InGaZnO4 in the amorphous state, O atom (bonded to 2 In and 1 Ga; 2.89 Å from the defect) at an O vacancy holding one H (charge +1; as H on metal; the missing O was bonded to 2 Ga and 1 Zn; nearest metals Ga at 1.8 Å, Zn at 2.0 Å, Ga at 2.8 Å, In at 2.9 Å and In at 3.4 Å)
functional: r2SCAN
remark: not checked against measurements; a learned potential made the glass; includes a lasting rearrangement of the glass; without the cell's charged background, about 0.2 eV higher per unit of positive charge; with the core hole its sign may differ
O 1s XPS binding energy shift (initial-state approximation) referenced to the mean of all O sites in the defect-free film: -0.48 eV
change in the atom's initial-state O 1s binding energy on introducing the defect: 0.04 eV